{"formula": "KVBr4Cl2", "sg": "I-4m2, tetragonal", "xc": "GGA-PBEsol", "remark": "doubtful: the cell and its end members may not have kept one structure", "energy of mixing from KVCl6 and KVBr6 in the F-43m structure [meV/atom]": -5.694}